DFT results

Ni3Pt4Zn in I4/mmm; r2SCAN meta-GGA; ħω_p (intraband, unscreened) 5.24 eV; lowest principal unscreened plasma frequency 4.69 eV; LSPR quality factor −ε′/ε″ (λ = 633 nm) 0.45; αs (opaque sample) 30 %; daylight transmission at 10 nm thickness 20 %; spectral extent of optical hyperbolicity 0.00 eV
BaPt2Al9 in I41/amd; r2SCAN meta-GGA; C_abs/V of a small sphere in water (400–700 nm) 11 μm²/μm³; C_abs/V of a small sphere in water (700–1350 nm) 3.2 μm²/μm³